At the DFT (r2SCAN) level, Hf2ON2 (#1) shows a stiffness coefficient c24 of -0.5 GPa, a stiffness coefficient c25 of -2.0 GPa, a stiffness coefficient c26 of -6.4 GPa, a stiffness coefficient c34 of -0.1 GPa, a stiffness coefficient c35 of -0.4 GPa and a stiffness coefficient c36 of 7.0 GPa.